Computed values

When silicon dangling bond with two Si neighbors and one O neighbor, near the interface of a HfO2/SiO2 bilayer on Si(001) (0.6 Å into the Si from interface 1, the upper (001) face of Si against SiO2, total charge 0, reaction: Si• + HCl → Si-Cl + H) is calculated with HISS + transition-state theory with a kT/h prefactor (remark: one path at one site in one model; the released atom ends up bonded, not free; not checked against measurements), the log10 of the ZPE-corrected forward rate constant in s⁻¹ at 125 °C is 7.3 and the log10 of the ZPE-corrected forward rate constant in s⁻¹ at 400 °C is 9.8.
When a free pair of neutral rhenium and mercury atoms (lowest electronic state found, positive if the Hg end is positive) is calculated with scalar-relativistic r²SCAN, the permanent dipole moment (PDM) at R = 1.6 Å is 0.68 D, the permanent dipole moment (PDM) at R = 1.8 Å is -1.77 D, the permanent dipole moment (PDM) at R = 2 Å is -0.62 D, the permanent dipole moment (PDM) at R = 2.2 Å is 0.96 D, the permanent dipole moment (PDM) at R = 2.4 Å is 1.01 D and the permanent dipole moment (PDM) at R = 2.6 Å is 0.96 D.